Computed values

compound  method  remark  segregation energy referenced to the identical defect in bulk TiN (negative values favor segregation) [eV]
diffusion of the interstitial H along the Σ3 (111)[1-10] symmetric tilt grain boundary in rock-salt TiN  RPBE  not checked against measurements  -1.26